First-principles data

Ga/1T-ZrS₂ monolayer with one upper-face S monovacancy (one Ga atom, no substrate) was studied in r²SCAN+rVV10 (remark: this method missed its lab check; a site away from the opening is lower), where its adsorption energy at the most stable site, relative to the isolated atom (positive = bound) equals 2.41 eV, its adsorption energy at the most stable site relative to bulk Ga, negative if more stable than the bulk equals 0.62 eV and its energy of the most strongly bound site measured from the adatom state on the pristine sheet equals 0.07 eV.
Within PBEsol on rescaled r²SCAN geometries, the interstitial N-N pair in copper (Fm3̄m) (supercell of 108 sites, pair distance 3.71 Å, 1 shared host neighbour, each N with 6 neighbouring Cu) (remark: not checked against measurements) is found to have a pair binding energy (positive when binding is favorable) of 0.124 eV.
The Ti-F pair (Ti on Al's site and F off-centre on a vacant Al site) in Al (Fm-3m) (108-site supercell, 3.61 Å apart, on lattice sites 4.88 Å apart, sharing 2 host neighbours, F beside 3 Al) was studied in RPBE on rescaled r²SCAN geometries (remark: the same calculation in r2SCAN missed its lab check on indium's pairs in Cu and Ag; takes r2SCAN's k-mesh correction, which is too large for this functional; may include binding to the vacancy beside F; the interaction reaches far, so further shells and periodic images may matter; may not be converged with the k-mesh), where its pair binding energy (positive when binding is favorable) equals 0.081 eV.
one Zn adatom on free-standing monolayer 1H-MoS₂ with a 21.8° pentagon/heptagon tilt grain boundary (S-S bonded) was studied in RPBE on r²SCAN+rVV10 geometries (remark: the same calculation in r2SCAN+rVV10 missed its lab check), where its adsorption energy at the most stable site, relative to the isolated atom (positive = bound) equals -0.22 eV and its energy of the most strongly bound site measured from the adatom state on the pristine sheet equals 0.07 eV.